DFT results

We ran HSE06-D3(BJ) on the band of the Hf-Cl stretch of Cl bonded to Hf (2 modes per cell) at the reacting site after the step O-HfCl3* + H2Se → O-HfCl2(SeH)* + HCl (earlier: HfCl4 binds at O-H and loses Cl as HCl) on hydroxylated α-cristobalite SiO<sub>2</sub>(101) (single silanols, 4.9 OH/nm²) (1.6 nm² supercell) (remark: not checked against measurements; the product may have lower forms; less sure, as it couples to atoms that were held) and found that its out-of-plane IR intensity per cell is 29 km/mol.